{"formula": "gaseous Al(CH2CHCH2)(N(CH3)2)2", "case": "10 Pa in N₂ diluent (100 Pa)", "xc": "unimolecular rate theory on CCSD(T)//PBE0-D3(BJ)", "remark": "the same calculation in ωB97M-V missed its lab check on main-group rates", "log10 of the total unimolecular decomposition rate constant in s⁻¹ at 100 °C, one-step channels": -9.7, "log10 of the total unimolecular decomposition rate constant in s⁻¹ at 200 °C, one-step channels": -5.0, "log10 of the total unimolecular decomposition rate constant in s⁻¹ at 300 °C, one-step channels": -1.8, "log10 of the total unimolecular decomposition rate constant in s⁻¹ at 400 °C, one-step channels": 0.4, "temperature for a total one-step unimolecular decomposition rate of 0.01 s⁻¹ [°C]": 295}
{"formula": "gaseous AlH2F", "case": "10 Pa in 100 Pa of N2", "xc": "unimolecular rate theory on CCSD(T)//PBE0-D3(BJ)", "remark": "the same calculation in ωB97M-V missed its lab check on main-group rates", "log10 of the total unimolecular decomposition rate constant in s⁻¹ at 100 °C, one-step channels": -35.0, "log10 of the total unimolecular decomposition rate constant in s⁻¹ at 200 °C, one-step channels": -25.1, "log10 of the total unimolecular decomposition rate constant in s⁻¹ at 300 °C, one-step channels": -18.7, "log10 of the total unimolecular decomposition rate constant in s⁻¹ at 400 °C, one-step channels": -14.2}
{"formula": "gaseous SiH3OCH3", "case": "10 Pa in N₂ diluent (100 Pa)", "xc": "unimolecular rate theory on ωB97M-V//PBE0-D3(BJ)", "remark": "this method missed its lab check on main-group rates", "log10 of the total unimolecular decomposition rate constant in s⁻¹ at 100 °C, one-step channels": -23.9, "log10 of the total unimolecular decomposition rate constant in s⁻¹ at 200 °C, one-step channels": -15.9, "log10 of the total unimolecular decomposition rate constant in s⁻¹ at 300 °C, one-step channels": -10.8, "log10 of the total unimolecular decomposition rate constant in s⁻¹ at 400 °C, one-step channels": -7.1, "temperature for a total one-step unimolecular decomposition rate of 0.01 s⁻¹ [°C]": 615}
{"formula": "gaseous Al(C2H5)2(dmap)", "case": "10 Pa in 100 Pa of N2, dmap: 1-dimethylamino-2-propoxide", "xc": "unimolecular rate theory on PBE0-D3(BJ)", "remark": "the same calculation in ωB97M-V missed its lab check on main-group rates", "log10 of the total unimolecular decomposition rate constant in s⁻¹ at 100 °C, one-step channels": -15.1, "log10 of the total unimolecular decomposition rate constant in s⁻¹ at 200 °C, one-step channels": -9.2, "log10 of the total unimolecular decomposition rate constant in s⁻¹ at 300 °C, one-step channels": -5.3, "log10 of the total unimolecular decomposition rate constant in s⁻¹ at 400 °C, one-step channels": -2.5, "temperature for a total one-step unimolecular decomposition rate of 0.01 s⁻¹ [°C]": 420}
{"formula": "gaseous Al(CH3CH(CH2)CH3)2(Me-amd)", "case": "10 Pa in 100 Pa of N2, Me-amd: N,N'-dimethylacetamidinate", "xc": "unimolecular rate theory on CCSD(T)//PBE0-D3(BJ)", "remark": "the same calculation in ωB97M-V missed its lab check on main-group rates; faster routes may be missing", "log10 of the total unimolecular decomposition rate constant in s⁻¹ at 100 °C, one-step channels": -18.9, "log10 of the total unimolecular decomposition rate constant in s⁻¹ at 200 °C, one-step channels": -12.1, "log10 of the total unimolecular decomposition rate constant in s⁻¹ at 300 °C, one-step channels": -7.6, "log10 of the total unimolecular decomposition rate constant in s⁻¹ at 400 °C, one-step channels": -4.3, "temperature for a total one-step unimolecular decomposition rate of 0.01 s⁻¹ [°C]": 475}
{"formula": "gaseous SiH2I2", "case": "10 Pa in N₂ diluent (100 Pa)", "xc": "unimolecular rate theory on CCSD(T)//PBE0-D3(BJ)", "remark": "the same calculation in ωB97M-V missed its lab check on main-group rates", "log10 of the total unimolecular decomposition rate constant in s⁻¹ at 100 °C, one-step channels": -20.5, "log10 of the total unimolecular decomposition rate constant in s⁻¹ at 200 °C, one-step channels": -13.5, "log10 of the total unimolecular decomposition rate constant in s⁻¹ at 300 °C, one-step channels": -9.0, "log10 of the total unimolecular decomposition rate constant in s⁻¹ at 400 °C, one-step channels": -5.9, "temperature for a total one-step unimolecular decomposition rate of 0.01 s⁻¹ [°C]": 595}
{"formula": "gaseous Al(dmap)Cl2", "case": "10 Pa in 100 Pa of N2, dmap: 1-dimethylamino-2-propoxide", "xc": "unimolecular rate theory on ωB97M-V//PBE0-D3(BJ)", "remark": "this method missed its lab check on main-group rates", "log10 of the total unimolecular decomposition rate constant in s⁻¹ at 100 °C, one-step channels": -22.5, "log10 of the total unimolecular decomposition rate constant in s⁻¹ at 200 °C, one-step channels": -14.2, "log10 of the total unimolecular decomposition rate constant in s⁻¹ at 300 °C, one-step channels": -8.9, "log10 of the total unimolecular decomposition rate constant in s⁻¹ at 400 °C, one-step channels": -5.4, "temperature for a total one-step unimolecular decomposition rate of 0.01 s⁻¹ [°C]": 520}
{"formula": "gaseous SiCl3OCH(CH3)2", "case": "10 Pa in N₂ diluent (100 Pa)", "xc": "unimolecular rate theory on ωB97M-V//PBE0-D3(BJ)", "remark": "this method missed its lab check on main-group rates", "log10 of the total unimolecular decomposition rate constant in s⁻¹ at 100 °C, one-step channels": -17.3, "log10 of the total unimolecular decomposition rate constant in s⁻¹ at 200 °C, one-step channels": -10.7, "log10 of the total unimolecular decomposition rate constant in s⁻¹ at 300 °C, one-step channels": -6.4, "log10 of the total unimolecular decomposition rate constant in s⁻¹ at 400 °C, one-step channels": -3.4, "temperature for a total one-step unimolecular decomposition rate of 0.01 s⁻¹ [°C]": 455}
{"formula": "gaseous SiBr2(CH3)2", "case": "10 Pa in N₂ diluent (100 Pa)", "xc": "unimolecular rate theory on ωB97M(2)//PBE0-D3(BJ)", "remark": "the same calculation in ωB97M-V missed its lab check on main-group rates; faster routes may be missing", "log10 of the total unimolecular decomposition rate constant in s⁻¹ at 100 °C, one-step channels": -30.8, "log10 of the total unimolecular decomposition rate constant in s⁻¹ at 200 °C, one-step channels": -21.3, "log10 of the total unimolecular decomposition rate constant in s⁻¹ at 300 °C, one-step channels": -15.2, "log10 of the total unimolecular decomposition rate constant in s⁻¹ at 400 °C, one-step channels": -10.7, "temperature for a total one-step unimolecular decomposition rate of 0.01 s⁻¹ [°C]": 705}
{"formula": "gaseous Co(iPr-amd)2", "case": "10 Pa in 100 Pa of N2, iPr-amd: N,N'-diisopropylacetamidinate", "xc": "unimolecular rate theory on ωB97M(2)//PBE0-D3(BJ)", "remark": "the same calculation in ωB97M-V missed its lab check on main-group rates", "log10 of the total unimolecular decomposition rate constant in s⁻¹ at 100 °C, one-step channels": -14.0, "log10 of the total unimolecular decomposition rate constant in s⁻¹ at 200 °C, one-step channels": -6.5, "log10 of the total unimolecular decomposition rate constant in s⁻¹ at 300 °C, one-step channels": -2.5, "log10 of the total unimolecular decomposition rate constant in s⁻¹ at 400 °C, one-step channels": -0.2, "temperature for a total one-step unimolecular decomposition rate of 0.01 s⁻¹ [°C]": 315}
{"formula": "gaseous cyclo[C(CH3)CH2CH2CH2CH]", "case": "10 Pa in N₂ diluent (100 Pa)", "xc": "unimolecular rate theory on CCSD(T)//PBE0-D3(BJ)", "remark": "the same calculation in ωB97M-V missed its lab check on main-group rates; faster routes may be missing", "log10 of the total unimolecular decomposition rate constant in s⁻¹ at 100 °C, one-step channels": -22.2, "log10 of the total unimolecular decomposition rate constant in s⁻¹ at 200 °C, one-step channels": -14.8, "log10 of the total unimolecular decomposition rate constant in s⁻¹ at 300 °C, one-step channels": -9.9, "log10 of the total unimolecular decomposition rate constant in s⁻¹ at 400 °C, one-step channels": -6.5, "temperature for a total one-step unimolecular decomposition rate of 0.01 s⁻¹ [°C]": 605}
{"formula": "gaseous SiHBr3", "case": "10 Pa in N₂ diluent (100 Pa)", "xc": "unimolecular rate theory on ωB97M-V//PBE0-D3(BJ)", "remark": "this method missed its lab check on main-group rates", "log10 of the total unimolecular decomposition rate constant in s⁻¹ at 100 °C, one-step channels": -22.7, "log10 of the total unimolecular decomposition rate constant in s⁻¹ at 200 °C, one-step channels": -15.0, "log10 of the total unimolecular decomposition rate constant in s⁻¹ at 300 °C, one-step channels": -10.0, "log10 of the total unimolecular decomposition rate constant in s⁻¹ at 400 °C, one-step channels": -6.6, "temperature for a total one-step unimolecular decomposition rate of 0.01 s⁻¹ [°C]": 615}
{"formula": "gaseous AlH(CH3)2", "case": "10 Pa in N₂ diluent (100 Pa)", "xc": "unimolecular rate theory on ωB97M-V//PBE0-D3(BJ)", "remark": "this method missed its lab check on main-group rates; faster routes may be missing", "log10 of the total unimolecular decomposition rate constant in s⁻¹ at 100 °C, one-step channels": -31.8, "log10 of the total unimolecular decomposition rate constant in s⁻¹ at 200 °C, one-step channels": -20.9, "log10 of the total unimolecular decomposition rate constant in s⁻¹ at 300 °C, one-step channels": -14.0, "log10 of the total unimolecular decomposition rate constant in s⁻¹ at 400 °C, one-step channels": -9.5, "temperature for a total one-step unimolecular decomposition rate of 0.01 s⁻¹ [°C]": 665}
{"formula": "gaseous Al(C2H5)F2", "case": "10 Pa in 100 Pa of N2", "xc": "unimolecular rate theory on ωB97M(2)//PBE0-D3(BJ)", "remark": "the same calculation in ωB97M-V missed its lab check on main-group rates", "log10 of the total unimolecular decomposition rate constant in s⁻¹ at 100 °C, one-step channels": -12.1, "log10 of the total unimolecular decomposition rate constant in s⁻¹ at 200 °C, one-step channels": -6.9, "log10 of the total unimolecular decomposition rate constant in s⁻¹ at 300 °C, one-step channels": -3.5, "log10 of the total unimolecular decomposition rate constant in s⁻¹ at 400 °C, one-step channels": -1.1, "temperature for a total one-step unimolecular decomposition rate of 0.01 s⁻¹ [°C]": 360}
{"formula": "gaseous HCHO", "case": "10 Pa in 100 Pa of N2", "xc": "unimolecular rate theory on r²SCAN-D4//PBE0-D3(BJ)", "remark": "the same calculation in ωB97M-V missed its lab check on main-group rates", "log10 of the total unimolecular decomposition rate constant in s⁻¹ at 100 °C, one-step channels": -34.7, "log10 of the total unimolecular decomposition rate constant in s⁻¹ at 200 °C, one-step channels": -25.1, "log10 of the total unimolecular decomposition rate constant in s⁻¹ at 300 °C, one-step channels": -18.9, "log10 of the total unimolecular decomposition rate constant in s⁻¹ at 400 °C, one-step channels": -14.5}
{"formula": "gaseous AlHCl2", "case": "10 Pa in 100 Pa of N2", "xc": "unimolecular rate theory on CCSD(T)//PBE0-D3(BJ)", "remark": "the same calculation in ωB97M-V missed its lab check on main-group rates", "log10 of the total unimolecular decomposition rate constant in s⁻¹ at 100 °C, one-step channels": -28.4, "log10 of the total unimolecular decomposition rate constant in s⁻¹ at 200 °C, one-step channels": -20.0, "log10 of the total unimolecular decomposition rate constant in s⁻¹ at 300 °C, one-step channels": -14.5, "log10 of the total unimolecular decomposition rate constant in s⁻¹ at 400 °C, one-step channels": -10.7}
{"formula": "gaseous Zn(C2H5)Cl", "case": "10 Pa in 100 Pa of N2", "xc": "unimolecular rate theory on PBE0-D3(BJ)", "remark": "the same calculation in ωB97M-V missed its lab check on main-group rates", "log10 of the total unimolecular decomposition rate constant in s⁻¹ at 100 °C, one-step channels": -17.7, "log10 of the total unimolecular decomposition rate constant in s⁻¹ at 200 °C, one-step channels": -11.1, "log10 of the total unimolecular decomposition rate constant in s⁻¹ at 300 °C, one-step channels": -6.8, "log10 of the total unimolecular decomposition rate constant in s⁻¹ at 400 °C, one-step channels": -3.7, "temperature for a total one-step unimolecular decomposition rate of 0.01 s⁻¹ [°C]": 470}
{"formula": "gaseous AlH(CH3)I", "case": "10 Pa in N₂ diluent (100 Pa)", "xc": "unimolecular rate theory on ωB97M(2)//PBE0-D3(BJ)", "remark": "the same calculation in ωB97M-V missed its lab check on main-group rates; faster routes may be missing", "log10 of the total unimolecular decomposition rate constant in s⁻¹ at 100 °C, one-step channels": -24.4, "log10 of the total unimolecular decomposition rate constant in s⁻¹ at 200 °C, one-step channels": -16.6, "log10 of the total unimolecular decomposition rate constant in s⁻¹ at 300 °C, one-step channels": -11.4, "log10 of the total unimolecular decomposition rate constant in s⁻¹ at 400 °C, one-step channels": -7.8, "temperature for a total one-step unimolecular decomposition rate of 0.01 s⁻¹ [°C]": 660}
{"formula": "gaseous Zr(N(CH3)2)3Cp", "case": "10 Pa in 100 Pa of N2", "xc": "unimolecular rate theory on r²SCAN-D4//PBE0-D3(BJ)", "remark": "the same calculation in ωB97M-V missed its lab check on main-group rates", "log10 of the total unimolecular decomposition rate constant in s⁻¹ at 100 °C, one-step channels": -9.8, "log10 of the total unimolecular decomposition rate constant in s⁻¹ at 200 °C, one-step channels": -3.7, "log10 of the total unimolecular decomposition rate constant in s⁻¹ at 300 °C, one-step channels": 0.2, "log10 of the total unimolecular decomposition rate constant in s⁻¹ at 400 °C, one-step channels": 2.9, "temperature for a total one-step unimolecular decomposition rate of 0.01 s⁻¹ [°C]": 240}
{"formula": "gaseous Al(C2H5)2F", "case": "10 Pa in 100 Pa of N2", "xc": "unimolecular rate theory on r²SCAN-D4//PBE0-D3(BJ)", "remark": "the same calculation in ωB97M-V missed its lab check on main-group rates", "log10 of the total unimolecular decomposition rate constant in s⁻¹ at 100 °C, one-step channels": -5.3, "log10 of the total unimolecular decomposition rate constant in s⁻¹ at 200 °C, one-step channels": -1.5, "log10 of the total unimolecular decomposition rate constant in s⁻¹ at 300 °C, one-step channels": 1.0, "log10 of the total unimolecular decomposition rate constant in s⁻¹ at 400 °C, one-step channels": 2.8, "temperature for a total one-step unimolecular decomposition rate of 0.01 s⁻¹ [°C]": 185}
{"formula": "gaseous Al(N(CH3)2)(C2H5)2", "case": "10 Pa in N₂ diluent (100 Pa)", "xc": "unimolecular rate theory on r²SCAN-D4//PBE0-D3(BJ)", "remark": "the same calculation in ωB97M-V missed its lab check on main-group rates", "log10 of the total unimolecular decomposition rate constant in s⁻¹ at 100 °C, one-step channels": -7.3, "log10 of the total unimolecular decomposition rate constant in s⁻¹ at 200 °C, one-step channels": -2.9, "log10 of the total unimolecular decomposition rate constant in s⁻¹ at 300 °C, one-step channels": -0.1, "log10 of the total unimolecular decomposition rate constant in s⁻¹ at 400 °C, one-step channels": 1.9, "temperature for a total one-step unimolecular decomposition rate of 0.01 s⁻¹ [°C]": 225}
{"formula": "gaseous SiH3CH3", "case": "10 Pa in N₂ diluent (100 Pa)", "xc": "unimolecular rate theory on CCSD(T)//PBE0-D3(BJ)", "remark": "the same calculation in ωB97M-V missed its lab check on main-group rates", "log10 of the total unimolecular decomposition rate constant in s⁻¹ at 100 °C, one-step channels": -22.3, "log10 of the total unimolecular decomposition rate constant in s⁻¹ at 200 °C, one-step channels": -14.6, "log10 of the total unimolecular decomposition rate constant in s⁻¹ at 300 °C, one-step channels": -9.5, "log10 of the total unimolecular decomposition rate constant in s⁻¹ at 400 °C, one-step channels": -6.0, "temperature for a total one-step unimolecular decomposition rate of 0.01 s⁻¹ [°C]": 565}
{"formula": "gaseous CH2F2", "case": "10 Pa in N₂ diluent (100 Pa)", "xc": "unimolecular rate theory on ωB97M(2)//PBE0-D3(BJ)", "remark": "the same calculation in ωB97M-V missed its lab check on main-group rates", "log10 of the total unimolecular decomposition rate constant in s⁻¹ at 100 °C, one-step channels": -33.0, "log10 of the total unimolecular decomposition rate constant in s⁻¹ at 200 °C, one-step channels": -23.4, "log10 of the total unimolecular decomposition rate constant in s⁻¹ at 300 °C, one-step channels": -17.1, "log10 of the total unimolecular decomposition rate constant in s⁻¹ at 400 °C, one-step channels": -12.8}
{"formula": "gaseous Hf(CH3O)(MeCp)2(CH3)", "case": "10 Pa in N₂ diluent (100 Pa)", "xc": "unimolecular rate theory on ωB97M-V//PBE0-D3(BJ)", "remark": "this method missed its lab check on main-group rates", "log10 of the total unimolecular decomposition rate constant in s⁻¹ at 100 °C, one-step channels": -11.5, "log10 of the total unimolecular decomposition rate constant in s⁻¹ at 200 °C, one-step channels": -6.5, "log10 of the total unimolecular decomposition rate constant in s⁻¹ at 300 °C, one-step channels": -3.2, "log10 of the total unimolecular decomposition rate constant in s⁻¹ at 400 °C, one-step channels": -0.9, "temperature for a total one-step unimolecular decomposition rate of 0.01 s⁻¹ [°C]": 350}
{"formula": "gaseous SiCl3CH3", "case": "10 Pa in N₂ diluent (100 Pa)", "xc": "unimolecular rate theory on ωB97M(2)//PBE0-D3(BJ)", "remark": "the same calculation in ωB97M-V missed its lab check on main-group rates", "log10 of the total unimolecular decomposition rate constant in s⁻¹ at 100 °C, one-step channels": -35.2, "log10 of the total unimolecular decomposition rate constant in s⁻¹ at 200 °C, one-step channels": -24.8, "log10 of the total unimolecular decomposition rate constant in s⁻¹ at 300 °C, one-step channels": -17.7, "log10 of the total unimolecular decomposition rate constant in s⁻¹ at 400 °C, one-step channels": -12.5, "temperature for a total one-step unimolecular decomposition rate of 0.01 s⁻¹ [°C]": 780}
{"formula": "gaseous Al(CH3CH(CH2)CH3)2F", "case": "10 Pa in N₂ diluent (100 Pa)", "xc": "unimolecular rate theory on ωB97M(2)//PBE0-D3(BJ)", "remark": "the same calculation in ωB97M-V missed its lab check on main-group rates", "log10 of the total unimolecular decomposition rate constant in s⁻¹ at 100 °C, one-step channels": -4.8, "log10 of the total unimolecular decomposition rate constant in s⁻¹ at 200 °C, one-step channels": -1.0, "log10 of the total unimolecular decomposition rate constant in s⁻¹ at 300 °C, one-step channels": 1.5, "log10 of the total unimolecular decomposition rate constant in s⁻¹ at 400 °C, one-step channels": 3.2, "temperature for a total one-step unimolecular decomposition rate of 0.01 s⁻¹ [°C]": 170}
{"formula": "gaseous AlH(CH3)Br", "case": "10 Pa in N₂ diluent (100 Pa)", "xc": "unimolecular rate theory on CCSD(T)//PBE0-D3(BJ)", "remark": "the same calculation in ωB97M-V missed its lab check on main-group rates", "log10 of the total unimolecular decomposition rate constant in s⁻¹ at 100 °C, one-step channels": -26.3, "log10 of the total unimolecular decomposition rate constant in s⁻¹ at 200 °C, one-step channels": -17.9, "log10 of the total unimolecular decomposition rate constant in s⁻¹ at 300 °C, one-step channels": -12.4, "log10 of the total unimolecular decomposition rate constant in s⁻¹ at 400 °C, one-step channels": -8.6, "temperature for a total one-step unimolecular decomposition rate of 0.01 s⁻¹ [°C]": 685}
{"formula": "gaseous SiH3Cl", "case": "10 Pa in N₂ diluent (100 Pa)", "xc": "unimolecular rate theory on CCSD(T)//PBE0-D3(BJ)", "remark": "the same calculation in ωB97M-V missed its lab check on main-group rates", "log10 of the total unimolecular decomposition rate constant in s⁻¹ at 100 °C, one-step channels": -24.3, "log10 of the total unimolecular decomposition rate constant in s⁻¹ at 200 °C, one-step channels": -16.5, "log10 of the total unimolecular decomposition rate constant in s⁻¹ at 300 °C, one-step channels": -11.5, "log10 of the total unimolecular decomposition rate constant in s⁻¹ at 400 °C, one-step channels": -8.0, "temperature for a total one-step unimolecular decomposition rate of 0.01 s⁻¹ [°C]": 700}
{"formula": "gaseous Al(CH3CH(CH2)CH3)Cl2", "case": "10 Pa in N₂ diluent (100 Pa)", "xc": "unimolecular rate theory on ωB97M-V//PBE0-D3(BJ)", "remark": "this method missed its lab check on main-group rates", "log10 of the total unimolecular decomposition rate constant in s⁻¹ at 100 °C, one-step channels": -4.9, "log10 of the total unimolecular decomposition rate constant in s⁻¹ at 200 °C, one-step channels": -1.2, "log10 of the total unimolecular decomposition rate constant in s⁻¹ at 300 °C, one-step channels": 1.2, "log10 of the total unimolecular decomposition rate constant in s⁻¹ at 400 °C, one-step channels": 2.9, "temperature for a total one-step unimolecular decomposition rate of 0.01 s⁻¹ [°C]": 175}
{"formula": "gaseous MoO2(acac)2", "case": "10 Pa in 100 Pa of N2, acac: acetylacetonate", "xc": "unimolecular rate theory on r²SCAN-D4//PBE0-D3(BJ)", "remark": "the same calculation in ωB97M-V missed its lab check on main-group rates", "log10 of the total unimolecular decomposition rate constant in s⁻¹ at 100 °C, one-step channels": -10.8, "log10 of the total unimolecular decomposition rate constant in s⁻¹ at 200 °C, one-step channels": -5.9, "log10 of the total unimolecular decomposition rate constant in s⁻¹ at 300 °C, one-step channels": -2.7, "log10 of the total unimolecular decomposition rate constant in s⁻¹ at 400 °C, one-step channels": -0.4, "temperature for a total one-step unimolecular decomposition rate of 0.01 s⁻¹ [°C]": 325}
{"formula": "gaseous SiH3Br", "case": "10 Pa in N₂ diluent (100 Pa)", "xc": "unimolecular rate theory on r²SCAN-D4//PBE0-D3(BJ)", "remark": "the same calculation in ωB97M-V missed its lab check on main-group rates", "log10 of the total unimolecular decomposition rate constant in s⁻¹ at 100 °C, one-step channels": -20.8, "log10 of the total unimolecular decomposition rate constant in s⁻¹ at 200 °C, one-step channels": -13.8, "log10 of the total unimolecular decomposition rate constant in s⁻¹ at 300 °C, one-step channels": -9.3, "log10 of the total unimolecular decomposition rate constant in s⁻¹ at 400 °C, one-step channels": -6.2, "temperature for a total one-step unimolecular decomposition rate of 0.01 s⁻¹ [°C]": 615}
{"formula": "gaseous Al(C2H5)2(acac)", "case": "10 Pa in 100 Pa of N2, acac: acetylacetonate", "xc": "unimolecular rate theory on ωB97M(2)//PBE0-D3(BJ)", "remark": "the same calculation in ωB97M-V missed its lab check on main-group rates", "log10 of the total unimolecular decomposition rate constant in s⁻¹ at 100 °C, one-step channels": -19.3, "log10 of the total unimolecular decomposition rate constant in s⁻¹ at 200 °C, one-step channels": -12.4, "log10 of the total unimolecular decomposition rate constant in s⁻¹ at 300 °C, one-step channels": -7.8, "log10 of the total unimolecular decomposition rate constant in s⁻¹ at 400 °C, one-step channels": -4.1, "temperature for a total one-step unimolecular decomposition rate of 0.01 s⁻¹ [°C]": 465}